We ran r²SCAN+rVV10 on MgAl$_{2}$Cl$_{8}$ (magnesium chloroaluminate) in #15 and found that its mean Bader basin volume V$_{Bader}$ of Mg is 5.5 Å^3, its mean Bader basin volume V$_{Bader}$ of Al is 4.6 Å^3 and its mean Bader basin volume V$_{Bader}$ of Cl is 32.8 Å^3.